First-principles data

We ran r2SCAN+rVV10 on MgAlCrS₄ (space group Pnma, #62) (remark: the magnetic order is undecided) and found that its largest atomic moment is 2.78 μB, its magnetisation is 0.26 T and its lead of parallel spins over the best other order is -1 meV per magnetic atom.
Measurements on RuO2 (P42/mnm) find a work function of 4.9 eV. We ran r2SCAN on the (116) surface of RuO2 (space group I41/amd) and found that its work function is 5.81 eV.